triclinic Ir<sub>4</sub>BiSb<sub>3</sub>P<sub>4</sub> (P1, triclinic) by r2SCAN → mean Bi–neighbor distance (4 nearest neighbors) 2.701 Å